Compound; Space group; System; Theory; Remark; Result
RaO; P6_3/mmc; -; HSE06; -; "calculated min. direct gap 3.444 eV; median of the optical transition energies 8.851 eV"
Ca3YNP2; Immm; +1.5% uniaxial strain along [001]; mBJ; -; calculated min. direct gap 1.464 eV
Hf2Sn2S7Se; P3m1; -; HSE06+D3; -; calculated min. direct gap 2.115 eV
Rb2BaZn2S4; C2/m; -; HSE06; -; calculated min. direct gap 3.156 eV
BaSr2AlO4F; I4/mcm; -0.8% biaxial strain in the (110) plane; PBEsol; -; calculated min. direct gap 4.617 eV
C2HI5; Pnma; at 1.5 GPa; r2SCAN+D3(BJ); -; calculated min. direct gap 1.334 eV
C9H7P3; P-1; +1% biaxial strain in the (001) plane; HSE06+D3; -; "calculated min. direct gap 1.949 eV; E(ε) − E(0) -0.370 meV/atom; average in-plane stress (tensile positive) 0.084 GPa"
NaGaCl3Br; Cm; -2.4% uniaxial strain along [010]; LDA; -; calculated min. direct gap 3.548 eV
MgCN2; R-3m; -3% uniaxial strain along [0001], other dimensions held; evGW0@r2SCAN; -; calculated min. direct gap 6.869 eV
Ba6Pd5O15; R32; -; HSE06; doubtful: a missing or small moment may come from starting with too little spin, or none; calculated min. direct gap 1.265 eV
BeHg3SeTe3; Amm2; at 3 GPa; B3PW91; -; "calculated min. direct gap 1.004 eV; median of the optical transition energies 4.674 eV"
SnZn3S2Se2; Cmm2; -; HSE06; -; "calculated min. direct gap 2.264 eV; hole effective mass (harmonic mean over directions) 0.636 m_e"
GaAlS3; Cmc2_1; -; HSE06+D3(BJ); -; "calculated min. direct gap 3.678 eV; median of the optical transition energies 7.574 eV"
AgAlGeO4; I-4; +1.2% biaxial strain in the (001) plane; DD-PBE0; -; calculated min. direct gap 3.507 eV
Ti3Si5C8; P3m1; -1% biaxial strain in the (11-20) plane; HSE06; -; "calculated min. direct gap 1.510 eV; E(ε) − E(0) 3.227 meV/atom; average in-plane stress (tensile positive) -4.443 GPa"
Mg3P2O8; Cmce; +2% biaxial strain in the (001) plane, other dimensions held; HSE06; -; calculated min. direct gap 7.088 eV
MgInH5; Immm; -; MS0; -; calculated min. direct gap 3.385 eV
C28H10F8Te4; P2_1/c; -; LDA; -; calculated min. direct gap 1.442 eV
C14H8ClNO2; P2_12_12_1; -; DSH; -; calculated min. direct gap 4.132 eV
Mg3HgTi4N8; P1; -; HSE06; -; calculated min. direct gap 3.277 eV
Y2Si2O7; Fd-3m; +1% uniaxial strain along [110]; HSE06; -; calculated min. direct gap 6.755 eV
SnCd3SeTe3; Amm2; -; HSE06; -; calculated min. direct gap 1.448 eV
VNbO5; P4/nmm; +1.5% uniaxial strain along [100]; HSE06+D3(BJ); -; calculated min. direct gap 2.739 eV
FeAsP; P2/m; on the lattice of RuAsP; r²SCAN; -; calculated min. direct gap 0.565 eV